First-principles data

According to PBEsol on HSE06 geometries, a phosphorus-on-nitrogen substitution complexed with a phosphorus-on-nitrogen substitution in hexagonal GaN (charge +1, spin 1/2, about Cs symmetry, nucleus: Ga with 2 N at 1.87 Å and 2 P at 2.23 Å, 2.23 Å from the atom with the most spin) (remark: this charge is never the stable one; the isotropic part lacks core polarization) has an isotropic hf interaction constant a of ⁶⁹Ga of -35.0 MHz and a ⁶⁹Ga anisotropic hyperfine parameter b (A∥ = a + 2b) of 21.8 MHz.
At the DD-PBE0 on HSE06 geometries level, Pt on Ga's site in β-Ga2O3 in C2/m (charge 0, spin 1/2, on the Ga site with 6 O at a mean 2.00 Å, about C1 symmetry, nucleus: Ga with 6 O at 1.94 to 2.06 Å, 3.1 Å from the atom with the most spin) (remark: the isotropic part lacks core polarization) shows an isotropic hf interaction constant a of ⁶⁹Ga of -15.0 MHz and a ⁶⁹Ga anisotropic hyperfine parameter b (A∥ = a + 2b) of 0.45 MHz.